Formula, System, Method, Al-F distance (bond that the reaction forms) [Å], Al-F Mayer bond order (bond that the reaction forms)
gas-phase RuOF4 + AlH(CH3)2 ligand-exchange product complex before dissociation into RuH(O)F3 and Al(CH3)2F, multiplicity = 1, ωB97X-D3(BJ), 1.81, 0.58
first-order saddle point on the gas-phase ligand-exchange pathway from ReF6 + AlI3 to ReF5I + AlFI2, "doublet surface, 2-step mechanism, step 1", ωB97X-D3(BJ), 1.91, 0.43